{"formula": "hydroxylated ZrO₂(1̄11) in the monoclinic phase, with 4.5 bridging OH/nm²", "case": "reaction O-H* + MoO2Cl2 → O-MoO2Cl* + HCl at a full inhibitor layer of aniline (bound by aniline + OH* → C6H6N* + H2O; 2.3 per nm²), surface cell area 1.33 nm², p = 10 Pa", "xc": "transition-state theory on optB88-vdW//r2SCAN+rVV10", "remark": "not checked against measurements; from a constrained structure, not a true saddle; the products lie above the transition state; the separated products may be too high; with estimated vibrations", "log10 of the site-normalized net reaction rate in s⁻¹ at 250 °C, with competing channels neglected": -1.3, "log10 of the site-normalized net reaction rate in s⁻¹ at 400 °C, with competing channels neglected": 1.6, "log10 of the site-normalized net reaction rate in s⁻¹ at 550 °C, with competing channels neglected": 1.3}
{"formula": "hydroxylated (1̄11) surface of monoclinic HfO₂, bearing 2.3 terminal and 2.3 bridging OH groups per square nanometre", "case": "reaction O-H* + MoF6 → O-MoF5* + HF (first ligand exchange), A = 1.31 nm² per surface cell", "xc": "rev-vdW-DF2//r2SCAN+rVV10", "remark": "not checked against measurements; includes a rearrangement after desorption; other bonds change too", "E_des (product) [eV]": -0.29}